Simulation summary

compound; symmetry; case; method; surface energy [J/m2]
Hf5Zr5Ga6 intermetallic; Amm2; (100) surface plane; DFT-r2SCAN; 1.88